| crystal | space group | theory | result |
|---|---|---|---|
| NaScCuAgCl6 | R3 | DFT-HSE06 | density 3.142 g/cm^3; mean nearest-neighbor separation 2.440 Å; lattice constant a 6.697 Å; cell length c 18.45 Å; Ag–neighbour distance averaged over the 6 closest atoms 2.836 Å; Cu–neighbour distance averaged over the 6 closest atoms 2.936 Å |
| Cd3Mg2STe4 | R3m | DFT-r2SCAN | lowest ω_opt(Γ) (< 0 if imaginary) 23.08 1/cm |
| Fe4Pd6ZnAg | I4/mmm | HSEsol | calculated band gap 0.00 eV |
| SrYAuSTe2 | Cmcm | PET-OMAD-S+D3(BJ) (machine-learned potential) | lowest ω_opt(Γ) (< 0 if imaginary) 38.23 1/cm |